Q: What does DD-RSH-CAM give for As_F in rutile MgF2 (P4_2/mnm, tetragonal) (remark: this charge state isn't settled)?
A: The shortest As–F bond length, q = +4 is 1.72 Å, the arsenic displacement from the lattice site in the +4 charge state is 1.44 Å, the shortest As–F bond length, q = +3 is 1.74 Å, the arsenic displacement from the lattice site in the +3 charge state is 1.45 Å, the shortest As–F bond length, q = +2 is 1.81 Å and the arsenic displacement from the lattice site in the +2 charge state is 1.13 Å.

Q: What does DD-RSH-CAM give for interstitial As in α-AlF3 (R-3c) (remark: this charge state isn't settled)?
A: The shortest As–F bond length, q = +3 is 1.87 Å, the shortest As–F bond length, q = +2 is 2.11 Å, the shortest As–F bond length, q = +1 is 2.17 Å, the shortest As–F bond length, q = 0 is 1.73 Å and the shortest As–F bond length, q = -1 is 1.84 Å.